Simulation summary

[r2SCAN ΔSCF] amorphous indium gallium zinc oxide with an atomic ratio of In:Ga:Zn = 4:1:1, In atom (with a share of the trapped electrons; neighbours O at 2.12, 2.15 and 2.21 Å; nearest metal In at 2.99 Å; 1.71 Å from the defect) at an O vacancy with one H 4.0 Å away (charge -1; as H on metal; the missing O was bonded to 4 In; the metals nearest to the vacant site are In at 1.7 Å, In at 1.9 Å, In at 2.0 Å, Zn at 3.7 Å and Ga at 3.8 Å) (remark: not checked against measurements; a learned potential made the glass; metals trap two of the electrons, and in HSE06 such forms are almost never as stable as charge +1; without the cell's charged background, about 0.2 eV higher per unit of positive charge): core-level In 3d binding-energy shift (relative to its element's mean in the defect-free film) = -0.16 eV
[PBEsol ΔSCF on r2SCAN geometries] 2H-molybdenum disulfide in P63/mmc, hexagonal, titanium–vacancy defect pair (Ti_Mo–V_S), 2H polytype, at the measured lattice, charge -2, atom: S with 1 Ti at 2.37 Å and 2 Mo at 2.37 Å, 2.4 Å from the defect (remark: such values missed their lab check, which had only other elements): core-level S 2p binding-energy shift (relative to the perfect crystal) = -1.31 eV
[r2SCAN] amorphous indium gallium zinc oxide with an atomic ratio of In:Ga:Zn = 1:3:6, Zn atom (neighbours O at 2.01, 2.02 and 2.06 Å; H at 1.69 Å; nearest metal Zn at 2.88 Å; 1.69 Å from the defect) at an O vacancy holding one H (charge +1; as H on metal; the missing O was bonded to 1 Ga and 3 Zn; nearest metals Zn at 1.8 Å, Zn at 1.8 Å, Zn at 2.7 Å, Zn at 2.9 Å and Ga at 2.9 Å) (remark: not checked against measurements; a learned potential made the glass; includes a lasting rearrangement of the glass; without the cell's charged background, about 0.2 eV higher per unit of positive charge; with the core hole its sign may differ): initial-state Zn 1s binding-energy shift (relative to its element's mean in the defect-free film) = 0.65 eV, initial-state Zn 1s binding-energy shift (relative to the same atom without the defect) = 0.54 eV
[HSE06 ΔSCF on r2SCAN+rVV10 geometries] (0001) face of alpha-phase Al2O3, hydroxylated to 5.1 terminally bound and 5.1 bridge-bonded OH per nm², Hf atom (bonded to 4 Cl, and to 2 O of the surface) of intact adsorbed HfCl4, at a coverage of 0.73/nm² (remark: its lab check passed, but had no case like this; its calibration, in a metal, may not carry over; a bond of the surface opens; less sure for a transition metal in a compound): core-level Hf 4f7/2 binding energy (from the vacuum level of the adsorbate-free surface, calibrated to one measured line) = 23.67 eV
[r2SCAN+rVV10] adsorbate-free Mo(110), loss peak (mostly the umbrella of CH3 bonded to O) in the infrared difference spectrum (after less before, reacting groups only, field normal to the surface, 20 cm-1 line width) of the step OMe* + H* → MeOH (earlier: MeOH dissociates at a bond to H), cell area 1.1 nm² (remark: not checked against measurements; the product may have lower forms): infrared intensity lost (per cell, as that of one line of the same height) = 3.5 km/mol
[harmonic transition-state theory on rev-vdW-DF2] dissociation of adsorbed SiH3SiH into adsorbed SiH3 and SiH on the (110) surface of tetragonal MoSi2, Mo/Si-terminated (remark: this method missed its lab check on barriers): log10 of the forward rate constant in s⁻¹ (200 °C) = 6.5, log10 of the forward rate constant in s⁻¹ (300 °C) = 7.6, log10 of the forward rate constant in s⁻¹ (400 °C) = 8.4, log10 of the backward rate constant in s⁻¹ (300 °C, per site at unit coverages) = 8.7
[r2SCAN+rVV10] Pb single atom + V_Se(top) in free-standing 1T-PtSe2 monolayer, at its adsorption site for approach from above, sheet supercell of 47 atoms: highest filled level relative to the vacuum (on the atom's side) = -5.31 eV, lowest empty level relative to the vacuum (on the atom's side) = -4.80 eV
[rev-vdW-DF2] CH3 adsorbed on Ru(0001) precovered with 1.3 cod per nm², 1.59 nm² cell, cod: 1,5-cyclooctadiene (remark: this method missed its lab check on clean surfaces; the clean surface's cell may differ in width): change in adsorption energy from the clean surface (positive if weaker) = 0.26 eV